First-principles data

## cubic Ga3AlP4 (P-43m, cubic), Mn dopant on an Al site
the study of a defect in HSE06 (with r2SCAN's lattice and size correction) results
donor level below the CBM (HSE06): 2.19 eV
HSE06 defect acceptor level above the VBM: 0.47 eV
HSE06 depth of the defect's deepest level from the nearer band edge: 0.47 eV

## monoclinic GeSeS (P21/c, monoclinic), As dopant on a Ge site
the study of a defect in HSE06 (with r2SCAN+rVV10's lattice and size correction) results
donor level below the CBM (HSE06): 1.33 eV
HSE06 defect acceptor level above the VBM: 1.77 eV
HSE06 depth of the defect's deepest level from the nearer band edge: 1.33 eV

## anti-Ruddlesden–Popper Ca4As2O, Ge dopant on an As site
the study of a defect in HSE06 (with r2SCAN's lattice and size correction) results
donor level below the CBM (HSE06): 1.64 eV
HSE06 defect acceptor level above the VBM: 0.63 eV
HSE06 depth of the defect's deepest level from the nearer band edge: 0.63 eV

## monoclinic CaTiGeO5 (C2/c, monoclinic), F dopant on an O site
the study of a defect in HSE06 (with r2SCAN's lattice and size correction) results
donor level below the CBM (HSE06): 0.31 eV
HSE06 depth of the defect's deepest level from the nearer band edge: 0.31 eV

## Sc2TiO5 (Cmc21), Ga on Ti's site
the study of a defect in HSE06 (with r2SCAN's lattice and size correction) results
donor level below the CBM (HSE06): 3.85 eV
HSE06 defect acceptor level above the VBM: 1.23 eV
HSE06 depth of the defect's deepest level from the nearer band edge: 1.23 eV

## monoclinic Zn3Se2S (Cc, monoclinic), Si dopant on a Zn site
the study of a defect in HSE06 (with r2SCAN's lattice and size correction) results
donor level below the CBM (HSE06): 0.73 eV
HSE06 depth of the defect's deepest level from the nearer band edge: 0.73 eV

## orthorhombic Mg2CdSeS2 (Cmc21, orthorhombic), Ag dopant on a Cd site
the study of a defect in HSE06 (with r2SCAN+rVV10's lattice and size correction) results
donor level below the CBM (HSE06): 3.18 eV
HSE06 defect acceptor level above the VBM: 1.04 eV
HSE06 depth of the defect's deepest level from the nearer band edge: 1.04 eV

## molybdenite (MoS2) (P63/mmc, hexagonal), Co interstitial
the study of a defect in HSE06 (with r2SCAN+rVV10's lattice and size correction) results
donor level below the CBM (HSE06): 0.26 eV
HSE06 defect acceptor level above the VBM: 1.32 eV
HSE06 depth of the defect's deepest level from the nearer band edge: 0.26 eV

## orthorhombic InAlN2 (Pna21, orthorhombic), Fe dopant on an In site
the study of a defect in HSE06 (with r2SCAN's lattice and size correction) results
donor level below the CBM (HSE06): 2.67 eV
HSE06 defect acceptor level above the VBM: 2.72 eV
HSE06 depth of the defect's deepest level from the nearer band edge: 0.11 eV

## monoclinic LaAl3O6 (C2/c, monoclinic), Cl dopant on an O site
the study of a defect in HSE06 (with r2SCAN's lattice and size correction) results
donor level below the CBM (HSE06): 0.86 eV
HSE06 defect acceptor level above the VBM: 4.85 eV
HSE06 depth of the defect's deepest level from the nearer band edge: 0.86 eV

## CdZnSn2As4 (I-4), Sb on Zn's site
a hydrogen-like model (on r2SCAN's band mass) results
remark: a hydrogen-like estimate
donor level below the CBM (HSE06): 0.00 eV

## Bi2MoO6 (Aea2), Ti on Bi's site
the study of a defect in HSE06 (with r2SCAN's lattice and size correction) results
donor level below the CBM (HSE06): 0.31 eV
HSE06 depth of the defect's deepest level from the nearer band edge: 0.31 eV

## TiO2-II (Pbcn, orthorhombic), vanadium dopant on a Ti site
the study of a defect in HSE06 (with r2SCAN's lattice and size correction) results
donor level below the CBM (HSE06): 2.17 eV
HSE06 defect acceptor level above the VBM: 2.63 eV
HSE06 depth of the defect's deepest level from the nearer band edge: 2.04 eV

## triclinic Hf3ZrO8 (P1, triclinic), Ta dopant on a Hf site
the study of a defect in HSE06 (with r2SCAN's lattice and size correction) results
donor level below the CBM (HSE06): 1.23 eV
HSE06 defect acceptor level above the VBM: 5.05 eV
HSE06 depth of the defect's deepest level from the nearer band edge: 1.23 eV

## Ba4Bi2O (I4mm), Y on Ba's site
a hydrogen-like model (on r2SCAN+rVV10's band mass) results
remark: a hydrogen-like estimate
donor level below the CBM (HSE06): 0.01 eV
HSE06 depth of the defect's deepest level from the nearer band edge: 0.01 eV

## 6H-SiC, As dopant on a C site
the study of a defect in HSE06 (with r2SCAN's lattice and size correction) results
donor level below the CBM (HSE06): 0.13 eV
HSE06 depth of the defect's deepest level from the nearer band edge: 0.13 eV

## I-Cu2MoS4 (I-42m, tetragonal), Ag interstitial
the study of a defect in HSE06 (with r2SCAN+rVV10's lattice and size correction) results
donor level below the CBM (HSE06): 0.50 eV
HSE06 depth of the defect's deepest level from the nearer band edge: 0.50 eV

## scheelite SrWO4 (I41/a, tetragonal), Ti dopant on a Sr site
the study of a defect in HSE06 (with r2SCAN's lattice and size correction) results
donor level below the CBM (HSE06): 2.19 eV
HSE06 defect acceptor level above the VBM: 5.57 eV
HSE06 depth of the defect's deepest level from the nearer band edge: 2.35 eV

## InAl3N4 (Cm), Mn on In's site
the study of a defect in HSE06 (with r2SCAN's lattice and size correction) results
donor level below the CBM (HSE06): 2.49 eV
HSE06 defect acceptor level above the VBM: 2.10 eV
HSE06 depth of the defect's deepest level from the nearer band edge: 1.44 eV

## triclinic Ca2Bi10O17 (P1, triclinic), Y dopant on a Ca site
the study of a defect in HSE06 (with r2SCAN+rVV10's lattice and size correction) results
donor level below the CBM (HSE06): 0.54 eV
HSE06 defect acceptor level above the VBM: 3.03 eV
HSE06 depth of the defect's deepest level from the nearer band edge: 0.54 eV

## tetragonal Ba3Ho2O6 (I4/mmm, tetragonal), Ge dopant on a Ho site
the study of a defect in HSE06 (with r2SCAN's lattice and size correction) results
remark: 4f levels left out
donor level below the CBM (HSE06): 1.00 eV
HSE06 defect acceptor level above the VBM: 2.99 eV
HSE06 depth of the defect's deepest level from the nearer band edge: 1.00 eV

## orthorhombic CaTi3O7 (Pnma, orthorhombic), Ru dopant on a Ca site
the study of a defect in HSE06 (in r2SCAN's lattice) results
donor level below the CBM (HSE06): 1.64 eV
HSE06 defect acceptor level above the VBM: 4.60 eV
HSE06 depth of the defect's deepest level from the nearer band edge: 1.82 eV

## orthorhombic InAl2N3 (Cmc21, orthorhombic), vanadium dopant on an In site
the study of a defect in HSE06 (with r2SCAN's lattice and size correction) results
donor level below the CBM (HSE06): 1.64 eV
HSE06 depth of the defect's deepest level from the nearer band edge: 1.64 eV

## monoclinic BeGeAsP (Cc, monoclinic), B dopant on a Be site
a hydrogen-like model (on r2SCAN's band mass) results
remark: a hydrogen-like estimate
donor level below the CBM (HSE06): 0.04 eV
HSE06 depth of the defect's deepest level from the nearer band edge: 0.04 eV

## beta-Ga2O3, Si dopant on a Ga site
a hydrogen-like model (on r2SCAN's band mass) results
remark: a hydrogen-like estimate
donor level below the CBM (HSE06): 0.03 eV
HSE06 depth of the defect's deepest level from the nearer band edge: 0.03 eV

## fergusonite YNbO4, F dopant on an O site
the study of a defect in HSE06 (with r2SCAN's lattice and size correction) results
donor level below the CBM (HSE06): 1.37 eV
HSE06 defect acceptor level above the VBM: 4.70 eV
HSE06 depth of the defect's deepest level from the nearer band edge: 1.37 eV

## tetragonal CdGa2SnAs4 (I-42m, tetragonal), Ru dopant on a Ga site
the study of a defect in HSE06 (with r2SCAN+rVV10's lattice and size correction) results
donor level below the CBM (HSE06): 0.15 eV
HSE06 depth of the defect's deepest level from the nearer band edge: 0.15 eV

## ilmenite-type LiNbO3 (R-3, rhombohedral), Na interstitial
the study of a defect in HSE06 (with r2SCAN's lattice and size correction) results
donor level below the CBM (HSE06): 0.93 eV
HSE06 defect acceptor level above the VBM: 5.16 eV
HSE06 depth of the defect's deepest level from the nearer band edge: 0.93 eV

## orthorhombic Ca3MgO4 (Cmmm, orthorhombic), Ti dopant on a Mg site
the study of a defect in HSE06 (with r2SCAN's lattice and size correction) results
donor level below the CBM (HSE06): 1.41 eV
HSE06 defect acceptor level above the VBM: 5.23 eV
HSE06 depth of the defect's deepest level from the nearer band edge: 2.65 eV

## 1T-HfS2, Mo dopant on a Hf site
the study of a defect in HSE06 (with r2SCAN+rVV10's lattice and size correction) results
donor level below the CBM (HSE06): 1.57 eV
HSE06 defect acceptor level above the VBM: 1.27 eV
HSE06 depth of the defect's deepest level from the nearer band edge: 0.61 eV

## trigonal MgZn4O5 (P3m1, trigonal), Tl dopant on a Mg site
the study of a defect in HSE06 (with r2SCAN's lattice and size correction) results
donor level below the CBM (HSE06): 0.20 eV
HSE06 defect acceptor level above the VBM: 2.68 eV
HSE06 depth of the defect's deepest level from the nearer band edge: 0.20 eV

## LaMo2SbO9 (C2/c), Ni on Sb's site
the study of a defect in HSE06 (with r2SCAN's lattice and size correction) results
donor level below the CBM (HSE06): 4.07 eV
HSE06 defect acceptor level above the VBM: 0.91 eV
HSE06 depth of the defect's deepest level from the nearer band edge: 0.91 eV